Computed values

TaW7N8 (Pm), neutral W vacancy (site 2 of 7), 32-atom cell | LDA | D(E) averaged from about 0.4 eV below to about 0.4 eV above E_F 0.395 states/eV per atom
Cd2Zn3S5(11-20) slab (#160), 5.9 Å thick | PBEsol | surface energy 0.45 J m⁻²
Ru4CoNiAl6 (Cmmm) | PBEsol | maximum local spin moment 0.352 μB
W3MoS2Se6 (#156), neutral Se-site vacancy (site 3 of 6), periodic cell with 36 atoms | PBE+D3(BJ) | average nearest-neighbor outward relaxation at the defect site -0.078 Å | maximum host-atom displacement Δr_max 0.087 Å